lithium strontium aluminum oxide Li$_3$SrAlO$_4$ (P$\bar{1}$) by r2SCAN => incompressibility 92 GPa
Zr$_3$O$_3$N$_2$(1$\bar{1}$0) surface (P$\bar{1}$) by PBEsol => surface energy per unit area 1.0 J m⁻²